According to r²SCAN with the coupling to phonons, MgAgB (space group P-3m1) (spin-orbit: if heavy) has a γ (r2SCAN, with SOC correction if any) of 2.11 mJ/(mol K²).
According to r²SCAN, TaFeCo4 (space group P3m1, trigonal) has a maximum on-site magnetic moment of 3.12 Bohr magnetons, a Js of 1.44 T, a magnitude of the spin polarization at the Fermi level of 4 % and an energy advantage of parallel spin alignment over the best alternative arrangement of 10 meV per magnetic atom.
At the r²SCAN level, CaCu2Ga (space group Pna21, orthorhombic) shows a magnetic moment of 0.0 μB/atom.
According to r²SCAN+rVV10, the (221) surface of TbPbSn2 (space group P4/mmm) has a surface energy of 0.7 J m-2.
At the r²SCAN level, Y2NiBe2Si (space group Pmm2) shows a D_calc of 4.55 g cm⁻³, a ΔE vs. competing phases of 120 meV/atom, a cohesive energy Ec of 4.62 eV per atom and a D(EF) of 0.55 per eV per atom.
At the G0W0@r²SCAN, before the exciton level, lithium titanyl arsenate (space group C2/c, monoclinic) shows a theoretical G0W0 band gap without excitonic effects of 4.94 eV.
At the r²SCAN level, Ca3Au4 (space group R-3) shows an incompressibility of 58 GPa.
According to r²SCAN+rVV10, CaCdSiS4 (space group Ama2, orthorhombic) has a D_calc of 3.32 g cm⁻³, a ΔE vs. competing phases of 9 meV/atom and a cohesive energy Ec of 4.23 eV per atom.